Calculated properties

crystal; case; theory; remark; result
a-InGaZnO4 surface at a coverage of 6.9 OH/nm²; band of the Ga-O stretch of O bonded to Ga and Si (one mode per cell) at the reacting site before the step O-SiH2(NHtBu)* + H2O → O-SiH2(OH)* + tBuNH2 (earlier: SiH2(NHtBu)2 binds at O-H and loses NHtBu as tBuNH2), cell area 1.2 nm²; r2SCAN+rVV10; one small patch, and a learned potential made the glass; "mean length of the stretching bonds 1.795 Å; Cartesian force constant between the bond's two atoms (along the bond) 17.7 eV/Å²; share of the named motion in the band 60 %"
Q³ α-cristobalite SiO2(101) surface (4.9 SiOH nm⁻²); "band of the O-H stretch of weakly hydrogen-bonded OH bonded to Si (the higher in wavenumber of 2 such; one mode per cell) at the reacting site after the step O-H* + MoCl5 → O-MoCl4* + HCl, cell area 1.6 nm²"; PBEsol; the product may have lower forms; mean length of the stretching bonds 0.978 Å
β-Si3N4(0001) with 6.0 NH2/nm² and 6.0 NH/nm²; "band of the Si-N stretch of NH2 bonded to Si (mixed with the motion of the slab's own bonds; 5 modes per cell) at the reacting site before the step Ru(dmbd)(CO)3 → Ru(dmbd)(CO)2* + CO (dmbd = 2,3-dimethylbutadiene), cell area 1.5 nm²"; PBEsol; -; mean length of the stretching bonds 1.732 Å